Relaxed structures from a DFT study of N on Si's site at the threading edge (a-type) dislocation in SiC (P63mc)

They can include metastable forms and reference structures, such as a clean host or a free molecule. Learned potentials proposed many of the starting structures, and made any amorphous part.

The defect in the dipole's cell (C240NSi239, charge +1), relaxed in r2SCAN:
480
Lattice="13.9724 -16.1839 0.0157 16.7774 16.1839 -0.0009 0 0 10.0766" pbc="T T T"
Si 3.014 -3.264 0.007
Si 8.915 -3.339 0.008
Si 11.867 -3.205 0.009
Si 9.967 -0.533 0.01
Si 12.983 -0.451 0.008
Si 16.04 -0.381 0.014
Si 4.038 2.113 0.008
Si 7.646 2.092 0.024
Si 10.849 2.235 0.005
Si 9.006 4.908 0.002
Si 18.168 5.144 0.005
Si 21.175 5.207 0.016
Si 19.648 7.735 0.006
Si 18.173 10.351 0.003
Si 16.812 13.048 0.001
Si 4.821 -0.766 0.075
Si 7.133 -0.809 0.112
C 19.044 -0.029 1.836
C 19.708 2.612 1.818
C 14.826 -13.964 1.899
C 10.407 -11.262 1.887
C 13.483 -11.274 1.897
C 16.617 -11.305 1.908
C 8.985 -8.612 1.883
C 12.034 -8.611 1.892
C 15.118 -8.579 1.901
C 18.234 -8.56 1.907
C 21.333 -8.545 1.909
C 7.487 -6.016 1.876
C 10.51 -5.977 1.887
C 13.542 -5.901 1.897
C 16.637 -5.822 1.903
C 22.904 -5.769 1.904
C 19.771 -5.727 1.911
C 5.969 -3.468 1.852
C 8.928 -3.383 1.883
C 3.031 -3.257 1.889
C 11.873 -3.232 1.897
C 14.916 -3.156 1.899
C 24.613 -3.088 1.904
C 18.068 -3.019 1.91
C 21.395 -2.963 1.882
C 7.34 -0.78 1.929
C 4.697 -0.669 1.928
C 10.065 -0.558 1.89
C 1.839 -0.49 1.876
C 13.01 -0.46 1.896
C 16.046 -0.378 1.909
C 26.513 -0.421 1.896
C 29.581 -0.445 1.897
C 23.416 -0.33 1.873
C 4.084 2.109 1.897
C 7.488 2.051 1.905
C 10.771 2.203 1.896
C 28.489 2.245 1.89
C 13.878 2.299 1.884
C 25.453 2.288 1.878
C 16.824 2.43 1.858
C 22.513 2.41 1.866
C 5.811 4.817 1.895
C 8.972 4.879 1.902
C 12.098 4.97 1.892
C 15.146 5.049 1.882
C 24.161 4.994 1.876
C 18.144 5.125 1.881
C 21.171 5.135 1.884
C 22.72 7.643 1.877
C 10.469 7.665 1.893
C 13.559 7.701 1.887
C 16.607 7.726 1.884
C 19.65 7.696 1.882
C 21.205 10.219 1.876
C 18.18 10.336 1.885
C 12.056 10.384 1.888
C 15.138 10.381 1.886
C 16.82 13.035 1.887
C 13.762 13.061 1.887
Si 13.192 -14.86 2.526
Si 11.905 -12.165 2.523
Si 15.006 -12.181 2.524
Si 10.493 -9.5 2.523
Si 13.564 -9.491 2.526
Si 16.668 -9.487 2.527
Si 19.787 -9.509 2.527
Si 9.001 -6.871 2.522
Si 5.95 -6.821 2.522
Si 12.039 -6.841 2.525
Si 15.108 -6.772 2.527
Si 18.223 -6.707 2.528
Si 21.332 -6.688 2.532
Si 7.465 -4.298 2.515
Si 4.459 -4.243 2.515
Si 10.44 -4.225 2.522
Si 13.436 -4.114 2.526
Si 16.544 -4.004 2.53
Si 22.979 -3.955 2.545
Si 26.142 -4.013 2.533
Si 19.745 -3.856 2.54
Si 6.003 -1.761 2.51
Si 8.761 -1.642 2.519
Si 3.203 -1.493 2.535
Si 11.605 -1.447 2.523
Si 14.613 -1.37 2.523
Si 24.9 -1.315 2.533
Si 27.994 -1.348 2.53
Si 17.786 -1.21 2.523
Si 5.67 1.008 2.478
Si 9.276 1.154 2.507
Si 2.353 1.262 2.507
Si 12.44 1.313 2.515
Si 26.9 1.349 2.524
Si 15.47 1.398 2.516
Si 23.896 1.421 2.522
Si 18.36 1.6 2.469
Si 4.197 3.923 2.503
Si 7.411 3.891 2.502
Si 10.587 4.01 2.512
Si 13.675 4.091 2.515
Si 25.628 4.057 2.518
Si 16.68 4.186 2.512
Si 22.619 4.181 2.52
Si 19.665 4.303 2.52
Si 8.927 6.716 2.517
Si 24.217 6.741 2.52
Si 12.033 6.773 2.518
Si 15.094 6.821 2.518
Si 18.123 6.857 2.524
Si 21.18 6.851 2.526
Si 19.669 9.423 2.523
Si 10.485 9.483 2.518
Si 13.587 9.486 2.518
Si 16.641 9.481 2.521
Si 18.274 12.088 2.522
Si 15.259 12.151 2.519
Si 17.062 14.809 2.516
Si 21.914 -1.291 2.628
Si 21 1.631 2.602
C 5.976 -1.853 4.328
C 13.239 -14.865 4.425
C 11.927 -12.173 4.419
C 15.025 -12.184 4.424
C 10.501 -9.51 4.414
C 13.576 -9.496 4.422
C 16.676 -9.488 4.429
C 19.79 -9.522 4.436
C 9.004 -6.886 4.407
C 12.042 -6.851 4.417
C 5.947 -6.835 4.403
C 15.112 -6.772 4.428
C 18.228 -6.71 4.435
C 21.334 -6.699 4.438
C 4.452 -4.274 4.388
C 7.467 -4.33 4.392
C 10.439 -4.249 4.406
C 13.424 -4.123 4.422
C 16.545 -3.993 4.436
C 26.162 -4.019 4.434
C 19.764 -3.841 4.443
C 8.786 -1.715 4.401
C 3.244 -1.517 4.41
C 11.569 -1.472 4.418
C 14.583 -1.386 4.418
C 28.046 -1.357 4.425
C 21.964 -1.31 4.37
C 24.958 -1.312 4.426
C 17.799 -1.208 4.442
C 5.633 1.071 4.418
C 9.26 1.163 4.424
C 2.393 1.265 4.417
C 12.391 1.303 4.42
C 26.944 1.34 4.417
C 15.415 1.387 4.416
C 23.932 1.399 4.402
C 21.014 1.513 4.42
C 18.29 1.634 4.376
C 4.202 3.93 4.412
C 7.405 3.864 4.416
C 10.577 3.999 4.416
C 25.642 4.044 4.411
C 13.66 4.075 4.415
C 16.665 4.177 4.408
C 22.626 4.153 4.398
C 19.656 4.278 4.417
C 8.923 6.701 4.42
C 24.22 6.729 4.406
C 12.033 6.76 4.417
C 15.093 6.811 4.412
C 18.121 6.841 4.408
C 21.176 6.833 4.402
C 19.667 9.407 4.401
C 10.493 9.466 4.422
C 13.596 9.478 4.415
C 16.649 9.47 4.409
C 15.284 12.141 4.411
C 18.292 12.075 4.402
C 17.112 14.794 4.412
C 22.991 -3.987 4.453
Si 14.86 -13.969 5.047
Si 10.425 -11.27 5.042
Si 13.501 -11.28 5.043
Si 16.627 -11.31 5.041
Si 8.991 -8.62 5.041
Si 12.041 -8.617 5.043
Si 15.124 -8.583 5.044
Si 18.237 -8.571 5.046
Si 21.333 -8.56 5.048
Si 7.484 -6.034 5.042
Si 10.506 -5.991 5.044
Si 13.536 -5.909 5.045
Si 16.637 -5.824 5.046
Si 19.776 -5.741 5.044
Si 5.965 -3.516 5.045
Si 8.917 -3.434 5.049
Si 3.055 -3.273 5.035
Si 11.847 -3.247 5.044
Si 14.892 -3.163 5.047
Si 24.643 -3.092 5.046
Si 18.076 -3.016 5.05
Si 4.807 -0.689 5.002
Si 12.942 -0.469 5.047
Si 15.973 -0.357 5.041
Si 23.457 -0.363 5.011
Si 26.576 -0.43 5.041
Si 7.486 2.01 5.041
Si 4.091 2.119 5.025
Si 10.748 2.2 5.04
Si 28.528 2.237 5.044
Si 13.837 2.286 5.044
Si 25.485 2.274 5.038
Si 16.785 2.43 5.045
Si 22.525 2.386 5.017
Si 19.706 2.557 5.047
Si 5.812 4.803 5.032
Si 8.964 4.857 5.029
Si 12.087 4.958 5.035
Si 15.133 5.042 5.038
Si 24.171 4.986 5.035
Si 18.137 5.11 5.042
Si 21.171 5.113 5.03
Si 10.472 7.649 5.035
Si 22.717 7.632 5.04
Si 13.56 7.694 5.037
Si 16.61 7.718 5.039
Si 19.649 7.688 5.04
Si 21.203 10.205 5.04
Si 18.19 10.329 5.037
Si 12.069 10.376 5.036
Si 15.153 10.374 5.038
Si 16.853 13.026 5.037
Si 13.797 13.056 5.034
Si 22.919 -5.793 5.054
Si 21.448 -2.961 5.053
Si 7.302 -1.04 5.102
Si 9.989 -0.572 5.063
Si 1.914 -0.499 5.056
Si 29.645 -0.453 5.052
Si 19.001 0.082 5.072
C 14.846 -13.966 6.941
C 10.417 -11.257 6.928
C 13.491 -11.27 6.933
C 16.618 -11.304 6.936
C 8.993 -8.595 6.922
C 12.036 -8.6 6.93
C 15.12 -8.574 6.938
C 18.235 -8.571 6.945
C 21.333 -8.552 6.948
C 7.486 -6.005 6.916
C 10.5 -5.955 6.926
C 13.535 -5.891 6.935
C 16.64 -5.812 6.943
C 19.763 -5.736 6.945
C 5.962 -3.498 6.906
C 8.885 -3.358 6.915
C 3.046 -3.273 6.906
C 11.837 -3.222 6.928
C 14.898 -3.149 6.938
C 24.589 -3.059 6.945
C 18.071 -2.981 6.946
C 5.143 -0.78 6.876
C 6.788 -0.81 6.887
C 9.832 -0.556 6.94
C 2.028 -0.505 6.939
C 12.914 -0.468 6.932
C 29.652 -0.45 6.94
C 15.997 -0.397 6.919
C 26.534 -0.423 6.933
C 23.378 -0.326 6.902
C 4.095 2.118 6.928
C 7.584 2.086 6.939
C 10.799 2.223 6.936
C 28.511 2.243 6.933
C 13.881 2.295 6.933
C 25.472 2.29 6.925
C 16.859 2.385 6.928
C 22.558 2.508 6.885
C 5.824 4.796 6.933
C 8.992 4.896 6.925
C 12.11 4.982 6.928
C 15.162 5.041 6.925
C 24.172 5.026 6.917
C 18.18 5.086 6.918
C 21.158 5.16 6.898
C 10.471 7.676 6.931
C 13.566 7.707 6.927
C 16.62 7.719 6.922
C 19.645 7.711 6.915
C 22.715 7.661 6.915
C 21.199 10.225 6.913
C 18.184 10.342 6.917
C 12.053 10.398 6.93
C 15.148 10.385 6.925
C 16.845 13.037 6.92
C 13.772 13.068 6.924
C 22.887 -5.749 6.954
C 21.335 -2.889 6.96
C 19.202 -0.051 6.98
C 19.782 2.427 6.99
Si 4.588 -2.488 7.547
Si 22.152 0.876 7.538
Si 16.507 -13.108 7.57
Si 13.336 -13.05 7.566
Si 11.976 -10.373 7.563
Si 15.075 -10.383 7.565
Si 18.222 -10.429 7.567
Si 8.941 -10.331 7.561
Si 7.484 -7.719 7.563
Si 10.516 -7.713 7.563
Si 13.567 -7.686 7.564
Si 16.67 -7.653 7.566
Si 19.778 -7.611 7.568
Si 5.961 -5.181 7.564
Si 8.968 -5.103 7.568
Si 11.976 -5.008 7.564
Si 15.04 -4.951 7.565
Si 24.487 -4.868 7.567
Si 18.168 -4.846 7.567
Si 21.322 -4.788 7.569
Si 7.355 -2.551 7.569
Si 10.263 -2.337 7.565
Si 13.282 -2.258 7.563
Si 16.372 -2.177 7.562
Si 26.24 -2.198 7.565
Si 23.049 -2.102 7.56
Si 19.611 -2.001 7.568
Si 3.756 0.343 7.567
Si 8.104 0.335 7.587
Si 0.546 0.447 7.56
Si 11.256 0.449 7.57
Si 14.332 0.521 7.567
Si 25.081 0.539 7.56
Si 28.174 0.477 7.568
Si 17.351 0.651 7.57
N 20.159 1.006 7.554
Si 5.832 2.926 7.571
Si 9.123 3.088 7.56
Si 12.277 3.191 7.562
Si 27.041 3.164 7.563
Si 15.309 3.272 7.565
Si 24.082 3.296 7.555
Si 18.251 3.356 7.582
Si 21.183 3.488 7.568
Si 7.384 5.77 7.555
Si 10.518 5.856 7.556
Si 13.608 5.923 7.558
Si 16.645 5.966 7.561
Si 19.652 6.001 7.564
Si 22.7 5.951 7.562
Si 21.186 8.515 7.561
Si 8.906 8.586 7.557
Si 12.018 8.597 7.556
Si 15.098 8.613 7.558
Si 18.142 8.6 7.559
Si 19.731 11.166 7.558
Si 13.633 11.287 7.555
Si 16.704 11.268 7.556
Si 18.424 13.906 7.556
Si 15.374 13.96 7.554
C 20.356 0.934 9.245
C 8.929 -10.324 9.444
C 7.487 -7.7 9.441
C 5.965 -5.15 9.435
C 8.985 -5.085 9.449
C 4.531 -2.473 9.431
C 7.412 -2.509 9.433
C 3.567 0.369 9.436
C 8.304 0.373 9.442
C 17.448 0.628 9.441
C 21.939 0.838 9.379
C 27.002 3.173 9.449
C 15.351 3.285 9.443
C 24.052 3.303 9.431
C 18.264 3.417 9.431
C 21.187 3.542 9.421
C 16.646 5.99 9.444
C 19.654 6.02 9.441
C 22.706 5.975 9.437
C 21.192 8.527 9.442
C 15.092 8.625 9.45
C 18.136 8.609 9.446
C 19.717 11.172 9.447
C 16.686 11.278 9.45
C 18.374 13.917 9.447
C 15.328 13.968 9.449
C 14.423 -15.726 9.46
C 16.476 -13.099 9.473
C 13.297 -13.041 9.461
C 11.959 -10.366 9.456
C 15.061 -10.378 9.466
C 18.221 -10.429 9.474
C 10.515 -7.705 9.451
C 13.565 -7.678 9.461
C 16.668 -7.651 9.469
C 19.776 -7.599 9.474
C 22.877 -7.589 9.475
C 11.989 -4.993 9.458
C 15.052 -4.944 9.464
C 18.165 -4.853 9.471
C 24.474 -4.862 9.468
C 21.318 -4.781 9.472
C 10.312 -2.313 9.454
C 13.327 -2.241 9.46
C 16.408 -2.171 9.467
C 26.199 -2.191 9.466
C 23.016 -2.1 9.464
C 19.604 -2.032 9.484
C 11.364 0.469 9.453
C 14.413 0.532 9.46
C 24.978 0.536 9.455
C 28.098 0.482 9.46
C 5.835 2.886 9.467
C 9.156 3.105 9.468
C 12.318 3.207 9.458
C 7.385 5.773 9.462
C 10.528 5.868 9.459
C 13.621 5.933 9.451
C 12.016 8.605 9.454
C 13.614 11.295 9.451
Si 19.781 2.614 10.032
Si 14.798 -13.962 10.086
Si 13.47 -11.265 10.083
Si 16.601 -11.3 10.087
Si 10.4 -11.247 10.08
Si 8.987 -8.582 10.08
Si 12.029 -8.594 10.082
Si 15.111 -8.573 10.083
Si 18.232 -8.568 10.085
Si 21.332 -8.546 10.088
Si 7.487 -5.978 10.081
Si 10.507 -5.947 10.082
Si 13.539 -5.884 10.082
Si 16.634 -5.823 10.082
Si 19.761 -5.742 10.087
Si 22.887 -5.747 10.083
Si 5.963 -3.432 10.066
Si 14.917 -3.142 10.083
Si 24.574 -3.062 10.084
Si 18.062 -3.031 10.083
Si 21.33 -2.924 10.07
Si 1.902 -0.494 10.068
Si 26.472 -0.413 10.082
Si 29.581 -0.442 10.086
Si 23.294 -0.317 10.069
Si 19.137 -0.229 10.06
Si 13.929 2.31 10.077
Si 25.43 2.3 10.075
Si 28.466 2.25 10.081
Si 16.906 2.397 10.069
Si 22.523 2.514 10.068
Si 5.823 4.795 10.072
Si 12.125 4.994 10.077
Si 24.164 5.038 10.075
Si 15.174 5.056 10.075
Si 10.475 7.684 10.074
Si 13.567 7.717 10.075
Si 16.614 7.741 10.077
Si 22.724 7.684 10.079
Si 21.204 10.25 10.08
Si 12.046 10.403 10.072
Si 15.134 10.397 10.075
Si 13.744 13.077 10.073

The defect in the dipole's cell (C240NSi239, charge +1), relaxed in r2SCAN:
480
Lattice="13.9724 -16.1839 0.0157 16.7774 16.1839 -0.0009 0 0 10.0766" pbc="T T T"
Si 7.485 -5.974 0.006
Si 3.006 -3.268 0.008
Si 8.906 -3.332 0.009
Si 24.561 -3.047 0.015
Si 9.959 -0.527 0.006
Si 26.487 -0.406 0.02
Si 29.582 -0.442 0.016
Si 19.213 -0.264 0.036
Si 4.044 2.108 0.011
Si 7.654 2.095 0.023
Si 25.464 2.316 0.015
Si 28.482 2.254 0.012
Si 9.013 4.91 0.001
Si 21.185 5.209 0.015
Si 18.169 10.348 0.002
Si 16.804 13.047 0.003
Si 13.735 13.081 0.001
Si 4.807 -0.772 0.077
Si 7.117 -0.803 0.112
C 22.569 2.46 1.819
C 19.716 2.6 1.827
C 14.833 -13.967 1.902
C 10.419 -11.254 1.892
C 13.489 -11.276 1.9
C 16.624 -11.313 1.909
C 8.992 -8.6 1.886
C 12.035 -8.608 1.894
C 15.116 -8.589 1.901
C 18.233 -8.568 1.907
C 21.332 -8.545 1.909
C 7.483 -6.011 1.878
C 10.504 -5.967 1.888
C 13.533 -5.905 1.895
C 16.623 -5.843 1.898
C 22.894 -5.76 1.907
C 19.76 -5.733 1.91
C 5.958 -3.473 1.851
C 8.912 -3.369 1.885
C 3.019 -3.264 1.889
C 11.86 -3.228 1.895
C 14.898 -3.166 1.894
C 18.036 -3.053 1.898
C 24.592 -3.066 1.915
C 21.371 -2.953 1.894
C 7.305 -0.764 1.936
C 4.677 -0.681 1.927
C 1.827 -0.494 1.878
C 10.045 -0.549 1.886
C 12.991 -0.46 1.888
C 16.014 -0.393 1.888
C 26.495 -0.412 1.913
C 29.571 -0.445 1.904
C 23.362 -0.294 1.863
C 19.01 -0.119 1.864
C 4.099 2.098 1.898
C 7.508 2.056 1.904
C 10.785 2.21 1.892
C 28.499 2.249 1.897
C 13.891 2.296 1.878
C 25.474 2.304 1.888
C 16.858 2.401 1.853
C 5.819 4.812 1.894
C 8.98 4.883 1.901
C 12.106 4.973 1.889
C 15.158 5.04 1.877
C 24.182 5.019 1.885
C 18.148 5.12 1.866
C 21.18 5.134 1.886
C 22.721 7.647 1.88
C 10.469 7.671 1.893
C 13.559 7.704 1.887
C 16.606 7.725 1.88
C 19.649 7.693 1.879
C 21.198 10.216 1.876
C 18.173 10.333 1.884
C 12.046 10.396 1.891
C 15.13 10.383 1.887
C 16.809 13.033 1.89
C 13.749 13.067 1.892
Si 13.198 -14.861 2.531
Si 11.914 -12.162 2.528
Si 15.013 -12.185 2.526
Si 10.497 -9.493 2.527
Si 13.563 -9.495 2.527
Si 16.669 -9.495 2.527
Si 19.788 -9.513 2.526
Si 8.999 -6.862 2.525
Si 5.946 -6.818 2.524
Si 12.031 -6.839 2.525
Si 15.097 -6.785 2.525
Si 18.214 -6.718 2.527
Si 21.324 -6.687 2.532
Si 7.456 -4.295 2.517
Si 4.448 -4.247 2.517
Si 10.426 -4.215 2.522
Si 13.419 -4.119 2.522
Si 16.519 -4.032 2.522
Si 26.124 -3.997 2.54
Si 19.721 -3.862 2.538
Si 22.958 -3.941 2.55
Si 5.981 -1.771 2.511
Si 8.736 -1.624 2.521
Si 3.188 -1.502 2.535
Si 11.585 -1.441 2.518
Si 14.584 -1.378 2.509
Si 17.715 -1.253 2.492
Si 24.853 -1.288 2.549
Si 27.978 -1.345 2.54
Si 5.705 0.979 2.473
Si 9.291 1.172 2.504
Si 2.362 1.255 2.508
Si 12.449 1.316 2.509
Si 15.483 1.386 2.5
Si 23.911 1.446 2.519
Si 26.91 1.357 2.535
Si 18.399 1.535 2.468
Si 4.206 3.913 2.502
Si 7.421 3.892 2.501
Si 10.596 4.015 2.509
Si 13.684 4.088 2.509
Si 25.643 4.072 2.527
Si 16.696 4.165 2.502
Si 22.648 4.209 2.528
Si 19.665 4.304 2.515
Si 8.929 6.719 2.516
Si 12.034 6.777 2.516
Si 15.096 6.816 2.515
Si 24.227 6.76 2.527
Si 18.121 6.852 2.517
Si 21.18 6.852 2.526
Si 19.662 9.419 2.522
Si 10.477 9.491 2.519
Si 13.579 9.492 2.519
Si 16.633 9.479 2.52
Si 18.263 12.083 2.523
Si 15.247 12.154 2.522
Si 17.05 14.807 2.52
Si 21.826 -1.253 2.643
Si 21.09 1.787 2.626
C 5.959 -1.861 4.328
C 13.245 -14.866 4.43
C 11.934 -12.171 4.424
C 15.03 -12.188 4.426
C 10.503 -9.504 4.417
C 13.571 -9.501 4.423
C 16.675 -9.497 4.429
C 19.791 -9.526 4.435
C 9 -6.877 4.409
C 12.03 -6.851 4.417
C 5.942 -6.832 4.404
C 15.095 -6.791 4.425
C 18.217 -6.722 4.433
C 21.326 -6.697 4.438
C 4.441 -4.277 4.389
C 7.456 -4.327 4.393
C 10.422 -4.242 4.406
C 13.401 -4.133 4.418
C 16.506 -4.038 4.427
C 26.136 -3.995 4.442
C 19.734 -3.847 4.441
C 8.762 -1.701 4.402
C 3.229 -1.524 4.41
C 11.544 -1.469 4.414
C 14.536 -1.401 4.408
C 28.024 -1.351 4.434
C 17.657 -1.295 4.394
C 21.89 -1.268 4.4
C 5.65 1.057 4.417
C 9.268 1.173 4.422
C 2.399 1.259 4.419
C 12.398 1.304 4.415
C 26.957 1.349 4.425
C 15.427 1.375 4.405
C 23.957 1.429 4.398
C 18.329 1.563 4.384
C 21.117 1.647 4.373
C 4.21 3.922 4.413
C 7.413 3.865 4.415
C 10.583 4.004 4.414
C 13.666 4.073 4.41
C 25.656 4.058 4.418
C 16.679 4.156 4.401
C 22.661 4.182 4.427
C 19.654 4.28 4.393
C 8.924 6.705 4.419
C 24.229 6.748 4.412
C 12.031 6.764 4.416
C 15.092 6.806 4.409
C 18.117 6.841 4.401
C 21.176 6.835 4.402
C 19.659 9.405 4.4
C 10.483 9.476 4.423
C 13.584 9.487 4.417
C 16.638 9.472 4.408
C 15.267 12.147 4.415
C 18.279 12.073 4.403
C 17.099 14.793 4.416
C 22.967 -3.971 4.457
C 24.896 -1.27 4.461
Si 14.867 -13.972 5.05
Si 10.436 -11.262 5.047
Si 13.506 -11.283 5.046
Si 16.631 -11.318 5.042
Si 8.995 -8.608 5.045
Si 12.039 -8.616 5.045
Si 15.118 -8.596 5.044
Si 18.234 -8.58 5.046
Si 21.331 -8.559 5.048
Si 7.479 -6.03 5.044
Si 10.498 -5.984 5.044
Si 13.523 -5.916 5.043
Si 16.615 -5.853 5.044
Si 19.763 -5.748 5.044
Si 5.953 -3.519 5.047
Si 8.9 -3.423 5.049
Si 3.043 -3.278 5.037
Si 11.83 -3.245 5.041
Si 14.866 -3.179 5.04
Si 18.02 -3.073 5.042
Si 4.791 -0.699 5.003
Si 12.919 -0.472 5.042
Si 15.915 -0.382 5.032
Si 23.38 -0.292 5.045
Si 7.499 2.014 5.04
Si 4.101 2.111 5.024
Si 10.757 2.205 5.036
Si 13.848 2.284 5.036
Si 25.506 2.29 5.044
Si 16.809 2.404 5.038
Si 22.576 2.418 5.046
Si 19.736 2.55 5.014
Si 5.818 4.8 5.031
Si 8.97 4.86 5.027
Si 12.093 4.961 5.032
Si 15.143 5.032 5.032
Si 24.192 5.01 5.044
Si 18.143 5.109 5.034
Si 21.174 5.112 5.026
Si 22.717 7.636 5.043
Si 10.47 7.655 5.034
Si 13.557 7.698 5.035
Si 16.606 7.719 5.036
Si 19.646 7.685 5.037
Si 21.195 10.203 5.041
Si 18.182 10.327 5.037
Si 12.054 10.392 5.038
Si 15.142 10.378 5.039
Si 16.84 13.026 5.039
Si 13.78 13.064 5.04
Si 22.906 -5.782 5.054
Si 24.608 -3.061 5.054
Si 21.42 -2.947 5.054
Si 7.274 -1.024 5.098
Si 9.972 -0.565 5.062
Si 1.904 -0.502 5.059
Si 29.634 -0.451 5.057
Si 26.555 -0.415 5.051
Si 18.786 -0.07 5.072
Si 28.539 2.24 5.051
C 14.853 -13.969 6.944
C 13.495 -11.273 6.936
C 16.622 -11.31 6.938
C 10.428 -11.25 6.933
C 8.992 -8.596 6.926
C 12.036 -8.599 6.932
C 15.114 -8.587 6.937
C 18.233 -8.58 6.944
C 21.334 -8.553 6.947
C 7.484 -6 6.918
C 10.493 -5.953 6.926
C 13.525 -5.897 6.933
C 16.619 -5.846 6.941
C 19.753 -5.748 6.945
C 5.953 -3.498 6.908
C 8.874 -3.351 6.915
C 3.036 -3.276 6.906
C 11.824 -3.221 6.926
C 14.878 -3.161 6.931
C 18.024 -3.062 6.939
C 5.131 -0.783 6.877
C 6.776 -0.808 6.889
C 9.822 -0.551 6.939
C 2.021 -0.508 6.941
C 12.903 -0.468 6.928
C 15.981 -0.41 6.912
C 26.523 -0.408 6.941
C 29.644 -0.449 6.944
C 19.154 -0.309 6.855
C 4.101 2.113 6.928
C 7.59 2.087 6.937
C 10.808 2.226 6.932
C 28.525 2.246 6.94
C 13.896 2.293 6.926
C 25.507 2.307 6.931
C 16.89 2.372 6.918
C 19.787 2.552 6.888
C 5.83 4.793 6.933
C 8.998 4.898 6.923
C 12.115 4.984 6.924
C 15.17 5.038 6.919
C 24.171 5.011 6.924
C 18.172 5.109 6.912
C 21.193 5.16 6.895
C 10.47 7.682 6.93
C 13.561 7.716 6.926
C 16.614 7.728 6.919
C 19.65 7.706 6.913
C 22.721 7.667 6.918
C 21.194 10.224 6.914
C 18.178 10.34 6.917
C 12.034 10.425 6.933
C 15.136 10.393 6.926
C 16.835 13.037 6.923
C 13.754 13.08 6.93
C 22.877 -5.739 6.955
C 24.545 -2.989 6.952
C 21.301 -2.893 6.962
C 23.305 -0.128 7
C 22.584 2.373 6.982
Si 4.578 -2.491 7.547
Si 19.557 -2.097 7.542
Si 20.299 0.926 7.528
Si 16.514 -13.113 7.572
Si 13.347 -13.05 7.571
Si 11.984 -10.369 7.567
Si 15.078 -10.391 7.566
Si 18.226 -10.436 7.568
Si 8.948 -10.333 7.568
Si 7.486 -7.713 7.565
Si 10.515 -7.711 7.565
Si 13.566 -7.69 7.564
Si 16.662 -7.672 7.565
Si 19.776 -7.619 7.567
Si 5.956 -5.181 7.565
Si 8.963 -5.097 7.568
Si 11.969 -5.008 7.563
Si 15.029 -4.965 7.562
Si 18.141 -4.889 7.562
Si 21.311 -4.79 7.571
Si 24.461 -4.832 7.573
Si 7.343 -2.546 7.57
Si 10.253 -2.333 7.564
Si 13.269 -2.26 7.559
Si 16.355 -2.204 7.556
Si 26.224 -2.176 7.573
Si 22.985 -2.025 7.584
Si 3.75 0.341 7.568
Si 8.096 0.336 7.586
Si 0.543 0.446 7.563
Si 11.25 0.451 7.567
Si 14.323 0.518 7.562
Si 28.172 0.483 7.575
Si 17.342 0.63 7.567
Si 25.089 0.574 7.578
N 22.264 0.942 7.552
Si 5.838 2.924 7.57
Si 9.131 3.09 7.557
Si 12.288 3.193 7.557
Si 27.065 3.176 7.57
Si 15.33 3.266 7.559
Si 24.114 3.279 7.58
Si 18.278 3.381 7.552
Si 21.197 3.486 7.563
Si 7.389 5.769 7.554
Si 10.523 5.861 7.554
Si 13.614 5.926 7.554
Si 16.647 5.976 7.555
Si 19.663 5.994 7.558
Si 22.713 5.958 7.566
Si 21.188 8.515 7.561
Si 8.904 8.592 7.557
Si 12.011 8.611 7.556
Si 15.094 8.62 7.556
Si 18.141 8.597 7.557
Si 19.725 11.163 7.558
Si 13.622 11.298 7.558
Si 16.697 11.268 7.557
Si 18.415 13.903 7.557
Si 15.364 13.962 7.558
C 22.069 0.894 9.25
C 8.947 -10.309 9.45
C 7.49 -7.695 9.444
C 5.961 -5.15 9.436
C 8.981 -5.078 9.45
C 4.521 -2.477 9.43
C 7.402 -2.504 9.435
C 3.561 0.367 9.437
C 8.296 0.373 9.442
C 11.361 0.471 9.449
C 17.493 0.608 9.433
C 20.486 0.886 9.373
C 15.376 3.277 9.438
C 24.106 3.336 9.439
C 18.308 3.393 9.413
C 21.199 3.547 9.415
C 13.63 5.934 9.448
C 16.658 5.983 9.438
C 19.665 6.018 9.437
C 22.718 5.979 9.441
C 21.193 8.527 9.442
C 15.093 8.626 9.448
C 18.137 8.606 9.444
C 19.712 11.169 9.447
C 18.367 13.914 9.449
C 14.421 -15.727 9.463
C 16.484 -13.103 9.474
C 13.309 -13.041 9.466
C 11.97 -10.362 9.459
C 15.067 -10.383 9.468
C 18.226 -10.435 9.474
C 10.52 -7.696 9.453
C 13.567 -7.68 9.461
C 16.665 -7.665 9.467
C 19.775 -7.606 9.474
C 22.876 -7.585 9.476
C 11.986 -4.989 9.457
C 15.046 -4.951 9.46
C 18.153 -4.874 9.465
C 21.311 -4.781 9.476
C 24.465 -4.847 9.474
C 10.304 -2.308 9.453
C 13.319 -2.241 9.456
C 16.399 -2.184 9.458
C 26.191 -2.182 9.474
C 19.59 -2.062 9.47
C 23 -2.081 9.478
C 14.419 0.528 9.45
C 28.107 0.487 9.469
C 25.02 0.556 9.469
C 5.843 2.883 9.467
C 9.166 3.106 9.464
C 12.331 3.208 9.453
C 27.026 3.183 9.456
C 7.391 5.772 9.461
C 10.535 5.872 9.458
C 12.015 8.613 9.454
C 13.608 11.3 9.454
C 16.682 11.276 9.451
C 15.321 13.969 9.453
Si 23.35 -0.296 10.038
Si 19.827 2.574 10.046
Si 22.575 2.565 10.029
Si 14.806 -13.964 10.089
Si 13.478 -11.266 10.087
Si 16.607 -11.306 10.088
Si 10.415 -11.238 10.085
Si 8.995 -8.57 10.083
Si 12.033 -8.59 10.084
Si 15.11 -8.581 10.084
Si 18.232 -8.576 10.085
Si 21.333 -8.547 10.088
Si 10.504 -5.94 10.082
Si 13.534 -5.887 10.081
Si 16.626 -5.838 10.08
Si 19.753 -5.75 10.087
Si 22.879 -5.741 10.086
Si 5.954 -3.433 10.066
Si 11.858 -3.202 10.083
Si 14.907 -3.148 10.078
Si 18.048 -3.053 10.075
Si 21.311 -2.923 10.077
Si 1.897 -0.497 10.071
Si 12.981 -0.45 10.078
Si 16.053 -0.389 10.075
Si 10.86 2.239 10.077
Si 13.946 2.308 10.07
Si 16.942 2.383 10.057
Si 5.829 4.791 10.071
Si 12.134 4.996 10.073
Si 15.187 5.05 10.069
Si 18.184 5.127 10.068
Si 24.187 5.064 10.084
Si 10.476 7.688 10.073
Si 13.568 7.72 10.073
Si 16.616 7.736 10.074
Si 19.649 7.732 10.08
Si 22.727 7.689 10.082
Si 21.2 10.249 10.08
Si 12.039 10.413 10.074
Si 15.129 10.398 10.076
